DFT results

Within rev-vdW-DF2, atomic Ir adsorbed on Si-terminated IrSi(011) (axes b < a < c) precovered with 15.3 Si per nm² (1.57 nm² cell) (remark: this method missed its lab check on clean surfaces; the surface itself rearranges; an adsorbed state may be short-lived; the layer is metastable) is found to have a formation energy referenced to solid Ir of -1.06 eV and a ΔE$_{ads}$ relative to the clean surface (positive = weaker adsorption) of -2.26 eV. An ordered monolayer of the thiol C6H6S (R-SH → RS* + ½ H2, R = phenyl) on pristine Nb(110) (4.34 molecules per nm², 2 per cell) was studied in rev-vdW-DF2, where its mean number of surface anchoring bonds equals 4 per molecule and its average distance from the adsorbate's S to the surface Nb atoms it is bonded to equals 2.59 angstrom. An O atom (bonded to 1 In and 2 Ga; 3.82 Å from the defect) at an O vacancy holding one H (charge +1; as H on metal; the missing O was bonded to 1 In and 2 Ga; nearest metals Ga at 1.8 Å, Ga at 1.9 Å, In at 2.4 Å, Ga at 3.2 Å and Ga at 3.5 Å) in amorphous indium gallium zinc oxide with an atomic ratio of In:Ga:Zn = 1:4:1 was studied in LAK on r2SCAN geometries (remark: such values missed their lab check; a learned potential made the glass), where its electric quadrupole coupling constant C_Q of the O-17 nucleus equals 5.15 MHz. Within harmonic transition-state theory on RPBE//rev-vdW-DF2, the reaction Rh(hfac)(CO)2* → Rh(CO)2* + hfac* on Rh(111) precovered with 4.5 C2H5 per nm² (1.57 nm² cell, hfac: hexafluoroacetylacetonate) (remark: may be too fast, as any rise to the separated fragments isn't counted; the reactant is unbound in this method, so this means little) is found to have a 200 °C forward rate constant, log10(k/s⁻¹) of -21.8, a 300 °C forward rate constant, log10(k/s⁻¹) of -16.0 and a 400 °C forward rate constant, log10(k/s⁻¹) of -11.9. The band of the O-H stretch of OH bonded to two Hf (one mode per cell) at the reacting site after the step O-H* + MoO2Cl2 → O-MoO2Cl* + HCl on amorphous HfO2 with 6.7 OH per nm² (1.2 nm² cell) was studied in rev-vdW-DF2 (remark: one small patch, and a learned potential made the glass; the product may have lower forms), where its mean internuclear distance r of the bonds taking part in the stretch equals 0.973 angstrom. Within ωB97M-V//r2SCAN+rVV10, the ligand transfer F* + SiCl2(CH3)2 → Cl* + SiFCl(CH3)2, which hands Cl to a top Sc atom (originally bonded to 5 F) on fivefold-coordinated site on ScF$_{3}$(100) (1.62 nm² cell) (remark: not checked against measurements) is found to have a lowest bound-state energy found, referenced to the separated reactants of -1.65 eV and a ΔE (most strongly bound state found → separated products) of 1.18 eV. Within LAK on r2SCAN geometries, an In atom (neighbours O at 2.02, 2.15, 2.15 and 2.61 Å; nearest metal Ga at 2.94 Å; 2.02 Å from the defect) with the most spin in its sphere at an O vacancy with one H 2.4 Å away (charge 0; as H on metal; the missing O was bonded to 2 In, 1 Ga and 1 Zn; the metals nearest to the vacant site are In at 2.0 Å, In at 2.1 Å, Ga at 2.2 Å, Zn at 2.5 Å and Zn at 3.6 Å) in amorphous In-Ga-Zn oxide (In:Ga:Zn = 1:3:2) (remark: not checked against measurements; a learned potential made the glass; the isotropic part lacks core polarization; this form is never the stable one in HSE06) is found to have a ¹¹⁵In hyperfine tensor average (A$_{xx}$ + A$_{yy}$ + A$_{zz}$)/3 of 4646 MHz, a smallest-magnitude eigenvalue of the In-115 hyperfine matrix of 4549 MHz, an A$_{mid}$(¹¹⁵In) (hyperfine principal value of intermediate magnitude) of 4553 MHz and a largest-magnitude eigenvalue of the In-115 hyperfine matrix of 4836 MHz. Within HSE06 (partly with r2SCAN force constants) + T-matrix and Boltzmann transport, S on O's site in rutile SnO2 (P42/mnm) (neutral, averaged over directions) (remark: the same calculation in r2SCAN missed its lab check) is found to have a defect density required to reduce the lattice thermal conductivity by 10% at 300 K of 3.2e+19 cm⁻³ and a defect density required to reduce the lattice thermal conductivity by 50% at 300 K of 5.2e+20 cm⁻³.